First-principles data

Compound & Space group & Method & Remark & Result \\
\hline
Zn3SnTe4 & I-42m & DFT-PBEsol & without LO-TO splitting & highest-frequency Γ mode without LO–TO splitting 185 cm^-1 \\
orthorhombic ordered Zn0.75Cd0.25S & Amm2 & DFT-HSE06 & - & volume per atom 22 Å³ per atom \\